Computed values

monoclinic HgZnCd2S2Se2 (Pm), periodic 2/2 multilayer by PET-OMat-S (machine-learned potential) -> volume 26.6 Å³ per atom